When Pb3Hf2ZrO9 (P3m1) is calculated with DFT (PBEsol) (remark: without LO-TO splitting), the top zone-centre optical mode is 781 cm-1.
We ran DFT (PBEsol) on NbSrNO<sub>2</sub> (P4mm, no. 99) (applied [100]–[001] shear of +3%) (remark: without LO-TO splitting) and found that its top zone-centre optical mode is 783 cm-1.
We ran r2SCAN meta-GGA on CrV<sub>3</sub>Ta<sub>2</sub> (R-3m, no. 166) (with the lattice vectors of Zr<sub>2</sub>V<sub>3</sub>Cr) (remark: without LO-TO splitting) and found that its top zone-centre optical mode is 327 cm-1.
We ran DFT (PBEsol) on BiLaNa<sub>2</sub>Te<sub>4</sub> (P2/m, no. 10) (remark: without LO-TO splitting) and found that its top zone-centre optical mode is 152 cm-1.
When BiAgLi<sub>2</sub>Br<sub>6</sub> (R3, no. 146) is calculated with r2SCAN meta-GGA (remark: without LO-TO splitting), the top zone-centre optical mode is 224 cm-1.
When Ti2Ag4Ni2B (I4/mmm) is calculated with DFT (PBEsol) (remark: without LO-TO splitting), the top zone-centre optical mode is 652 cm-1.
We ran DFT (PBEsol) on In<sub>2</sub>TlCsBr<sub>4</sub> (P2/m, no. 10) (with the lattice vectors of CsTlIn<sub>2</sub>I<sub>4</sub>) (remark: without LO-TO splitting) and found that its top zone-centre optical mode is 81 cm-1.
When YTaAs (I4/mmm) (+0.75% biaxial strain in the (001) plane) is calculated with DFT (PBEsol) (remark: without LO-TO splitting), the top zone-centre optical mode is 218 cm-1.
When NbV2B6 (P6/mmm) is calculated with DFT (PBEsol) (remark: without LO-TO splitting), the top zone-centre optical mode is 992 cm-1.
When ordered Hf<sub>2</sub>In<sub>0.5</sub>Ga<sub>0.5</sub> (C2/m, no. 12) (with the lattice vectors of Ti<sub>4</sub>InGa) is calculated with r2SCAN meta-GGA (remark: doubtful: it relaxed to a cell whose proportions differ from the given one's by over 8%; without LO-TO splitting), the top zone-centre optical mode is 253 cm-1.
When PbSr<sub>4</sub>S<sub>5</sub> (I4/m, no. 87) is calculated with MACE-MPA-0 (machine-learned potential) (remark: without LO-TO splitting), the top zone-centre optical mode is 207 cm-1.
We ran rev-vdW-DF2 on PdLaTe (P-6m2, no. 187) (remark: without LO-TO splitting) and found that its top zone-centre optical mode is 186 cm-1.